Calculated properties

Task: estimate the LAK on r2SCAN geometries result for a Ga atom (neighbours O at 1.80, 1.84, 1.85 and 1.86 Å; nearest metal In at 2.97 Å; 4.5 Å from the defect) at an O vacancy holding one H (charge 0; as H on metal; the missing O was bonded to 2 Ga and 1 Zn; nearest metals Zn at 1.6 Å, Ga at 1.9 Å, Ga at 2.7 Å, Zn at 2.8 Å and Zn at 3.6 Å) in amorphous InGaZnO4 of low density (5.24 g/cm³) (remark: not checked against measurements; a learned potential made the glass; the isotropic part lacks core polarization; this form is never the stable one in HSE06).
Answer: isotropic ⁶⁹Ga hyperfine coupling 49.7 MHz, principal ⁶⁹Ga hyperfine value (smallest in size) 47.0 MHz, principal ⁶⁹Ga hyperfine value (middle in size) 47.2 MHz and principal ⁶⁹Ga hyperfine value (largest in size) 55.1 MHz

Q: What does HSE06 on r2SCAN geometries give for a Ga atom (neighbours O at 1.84, 1.89, 1.94, 2.04 and 2.04 Å; nearest metal Zn at 2.83 Å; 4.02 Å from the defect) at an O vacancy with one H 2.0 Å away (charge 0; as H on metal; the missing O was bonded to 2 Ga and 1 Zn; the metals nearest to the vacant site are Ga at 1.6 Å, Zn at 2.1 Å, Ga at 2.3 Å, Ga at 3.1 Å and Zn at 3.1 Å) in amorphous In-Ga-Zn-O (In:Ga:Zn = 1:2:1) (remark: not checked against measurements; a learned potential made the glass; this method's Ga and In couplings were 30 to 70% too small in two measured radicals; the isotropic part lacks core polarization; this form is never the stable one in HSE06)?
A: The isotropic ⁶⁹Ga hyperfine coupling is 24.7 MHz, the principal ⁶⁹Ga hyperfine value (smallest in size) is 22.6 MHz, the principal ⁶⁹Ga hyperfine value (middle in size) is 23.1 MHz and the principal ⁶⁹Ga hyperfine value (largest in size) is 28.4 MHz.

Q: What does HSE06 on r2SCAN geometries give for a Ga atom (neighbours O at 1.84, 1.86 and 1.87 Å; H at 1.60 Å; nearest metal Zn at 3.06 Å; 1.6 Å from the defect) at an O vacancy holding one H (charge 0; as H on metal; the missing O was bonded to 2 Ga and 1 Zn; nearest metals Ga at 1.8 Å, Ga at 2.0 Å, Zn at 2.4 Å, Ga at 3.6 Å and Ga at 3.6 Å) in Ga-Zn-O in the amorphous phase (Ga:Zn at. ratio 2:1) (remark: not checked against measurements; a learned potential made the glass; it may ionize in a larger cell; this method's Ga and In couplings were 30 to 70% too small in two measured radicals; the isotropic part lacks core polarization; this form is never the stable one in HSE06)?
A: The isotropic ⁶⁹Ga hyperfine coupling is 696 MHz, the principal ⁶⁹Ga hyperfine value (smallest in size) is 675 MHz, the principal ⁶⁹Ga hyperfine value (middle in size) is 675 MHz and the principal ⁶⁹Ga hyperfine value (largest in size) is 737 MHz.

Task: estimate the LAK on r2SCAN geometries result for a Ga atom (neighbours O at 1.86, 1.91, 1.93 and 1.97 Å; nearest metal In at 3.08 Å; 2.0 Å from the defect) at an O vacancy (charge +1; the missing O was bonded to 1 In and 2 Ga; nearest metals Ga at 2.0 Å, In at 2.0 Å, Ga at 2.5 Å, Ga at 3.0 Å and Ga at 3.4 Å) in In-Ga-O in the amorphous phase (In:Ga at. ratio 1:2) (remark: not checked against measurements; a learned potential made the glass; the isotropic part lacks core polarization; this form is never the stable one in HSE06).
Answer: isotropic ⁶⁹Ga hyperfine coupling 264 MHz, principal ⁶⁹Ga hyperfine value (smallest in size) 247 MHz, principal ⁶⁹Ga hyperfine value (middle in size) 249 MHz and principal ⁶⁹Ga hyperfine value (largest in size) 295 MHz